DFT results

wurtzite AlN [P63mc], Ga on Al's site next to Mg on Al's site, charge 0, spin 1/2, about Cs symmetry, nucleus: Al with 4 N at 1.88 to 1.89 Å, 2.89 Å from the atom with the most spin; r2SCAN on HSE06 geometries (remark: the isotropic part lacks core polarization); isotropic hyperfine parameter a for ²⁷Al: 2.23 MHz; ²⁷Al anisotropic hyperfine constant b (A∥ = a + 2b): 0.38 MHz